Ni2 O4 Tl1 [No. 227], (311) slab
functional: r2SCAN
surface energy: 0.98 J m-2

Mo2 O11 P2 [No. 7]
functional: r2SCAN+U
formation energy per atom: -2.13 eV per atom